DFT (r2SCAN) gives a chlorine–tantalum defect pair (ClS–TaMo) in molybdenite (MoS2) (#194) (polytype 2H, measured unit-cell dimensions, charge q = 0) (remark: such values missed their lab check, which had only other elements) an initial-state chemical shift of the sulfur 2p binding energy for one atom 2.5 Å from the centre of the defect, referenced to the perfect lattice of -0.20 eV, an initial-state EB(defective) − EB(pristine) for S 2p, averaged over 2 atoms 2.6 Å from the defect center of -0.28 eV, an initial-state EB(defective) − EB(pristine) for Mo 3d, averaged over 2 atoms 2.6 Å from the defect center of 0.12 eV, an initial-state S 2p core-level binding energy shift relative to the pristine crystal, averaged over 2 atoms at 3.4 Å from the defect center (lower value of 2 inequivalent site types at that distance) of -0.27 eV, an initial-state ΔEB(S 2p) w.r.t. perfect crystal (one atom at r = 3.4 Å from defect center, higher-valued of 2 site types at this r) of 0.04 eV and an initial-state EB(defective) − EB(pristine) for Mo 3d, averaged over 2 atoms 3.4 Å from the defect center of -0.09 eV.